{"formula": "ZrPtNi4", "sg": "F-43m, No. 216", "xc": "r²SCAN", "bulk modulus [GPa]": 221}
{"formula": "YSc2AlInN5", "sg": "C2/m, No. 12", "xc": "SevenNet-0 (machine-learned potential)", "average volume per atom [A^3/atom]": 11.9}
{"formula": "Mo4CdGeC2", "sg": "Amm2, No. 38", "xc": "GGA-PBEsol", "average volume per atom [A^3/atom]": 13.6}
{"formula": "Ba4AgIn", "sg": "P4/mmm, No. 123", "xc": "SOGGA", "calculated bandgap [eV]": 0.00}
{"formula": "MgNiSi", "sg": "P4/nmm", "case": "(100) surface, 5.8 Å film", "xc": "MVS", "remark": "doubtful", "density of states within about 0.2 eV of the Fermi energy [states/eV per atom]": 0.424}
{"formula": "VMoRu(110) slab", "sg": "P4/nmm, No. 129", "case": "8.5-Å-thick slab", "xc": "GGA-PBEsol", "density of states within about 0.2 eV of the Fermi energy [states/eV per atom]": 0.902}
{"formula": "CaFe2BiO6", "sg": "R3, No. 146", "case": "Mn_Fe center (site 2 of 2), 25% Mn-doped", "xc": "N12", "density of states within about 0.4 eV of the Fermi energy [states/eV per atom]": 0.447, "spin polarization P close to the Fermi level [%]": -36.95, "total spin magnetic moment of the cell [μ_B]": 13.82, "largest on-site spin moment [μ_B]": 3.268}
{"formula": "CoAl2TeO8(100) slab", "sg": "Cmmm, No. 65", "case": "9.2-Å-thick slab", "xc": "HSE12s", "remark": "doubtful: it includes the strain energy of another functional's geometry", "surface energy [J m⁻²]": 1.27}
{"formula": "Ta2NbCN2", "sg": "Cm, No. 8", "case": "neutral V_N center (next to 4 Nb and 2 Ta), supercell of 36 atoms", "xc": "r²SCAN", "average outward relaxation of the first-neighbor shell around the defect [Å]": 0.034, "max. displacement of host atoms [Å]": 0.052}
{"formula": "Mo2AsP", "sg": "Pmc21, No. 26", "xc": "optPBE-vdW", "average volume per atom [A^3/atom]": 15.9}
{"formula": "Co4Pt5Cu", "sg": "Cm, No. 8", "xc": "PET-OMat-S (machine-learned potential)", "Debye temperature from elastic constants [K]": 287.3}
{"formula": "ZrPtSe4", "sg": "C2/m, No. 12", "xc": "PET-MAD-S 1.6+D3(BJ) (machine-learned potential)", "remark": "without LO-TO splitting", "top zone-centre optical mode [cm^-1]": 250}
{"formula": "MgCdHgS3", "case": "(010) film, about 8 Å thick ({100} on the underlying tetragonal axes), with Se for the outermost S", "xc": "GGA-PBEsol", "conduction band minimum below the vacuum level [eV]": 4.31}
{"formula": "orthorhombic cadmium orthostannate", "case": "Si_O center (5-fold site), on 1 of 16 sublattice sites", "xc": "r2SCANh", "remark": "doubtful: the moment doesn't fit the electron count, so bands are partly filled on this k-mesh", "calculated highest occupied to lowest unoccupied eigenvalue gap [eV]": 0.000, "total spin magnetic moment of the cell [μ_B]": 1, "largest on-site spin moment [μ_B]": 0.204}
{"formula": "TiPdGe", "sg": "P31m, No. 157", "case": "Ru_Ti center, on 1 of 9 sublattice sites", "xc": "HSE06", "substitutional energy [eV]": 1.84}
{"formula": "NbMo2Al12", "sg": "Cm, No. 8", "xc": "GGA-PBEsol", "E_f [eV atom⁻¹]": -0.21}